[LDA] TaNbAs2O10 (P4mm): formation energy from the elements = -2.27 eV per atom
[r2SCAN] ZrOS (P213): formation energy from the elements = -2.82 eV per atom
[PBE] MgZn2Cd3O6 (No. 5): formation energy from the elements = -1.33 eV per atom
[r2SCAN] MgZnSc4S8 (No. 216): formation energy from the elements = -1.96 eV per atom
[PBE] Si8GeCSn6 (No. 38): formation energy from the elements = 0.27 eV per atom
[PBEsol] AlGa4P4Sb (No. 8) (remark: doubtful: it includes the strain energy of another functional's geometry): formation energy from the elements = -0.34 eV per atom
[PBEsol] CuIn4 (No. 68): formation energy from the elements = 0.01 eV per atom
[PBE] ZnInAlO4 (No. 74) (remark: doubtful: it includes the strain energy of another functional's geometry): formation energy from the elements = -1.96 eV per atom
[PBE] ScInSi2O7 (C2): formation energy from the elements = -2.71 eV per atom
[MACE-MPA-0 (machine-learned potential)] HfTaS2Te2 (No. 10) (remark: doubtful: it includes the strain energy of another functional's geometry): formation energy from the elements = -0.92 eV per atom
[PBE] Na2NiCl4 (Pbam): formation energy from the elements = -1.29 eV per atom
[WC] Ca3Ag2AuPSb2 (Pm) (remark: doubtful: it includes the strain energy of another functional's geometry): formation energy from the elements = -0.78 eV per atom
[r2SCAN+rVV10] BiSbTe3 (R3m), sheet, 1 layer (remark: doubtful: it includes the strain energy of another functional's geometry): formation energy from the elements = -0.13 eV per atom
[PBE] In2GaAlO6 (No. 8) (remark: doubtful: it includes the strain energy of another functional's geometry): formation energy from the elements = -1.83 eV per atom
[SevenNet-0 (machine-learned potential)] alpha-GeSe (remark: doubtful: it includes the strain energy of another functional's geometry): formation energy from the elements = -0.25 eV per atom [measured: formation enthalpy -50.3 kJ/mol (298.15 K)]
[PBE] γ-TeO2: formation energy from the elements = -1.03 eV per atom [measured: TeO2 (P41212): formation enthalpy -77.58 kcal/mol (291 K)]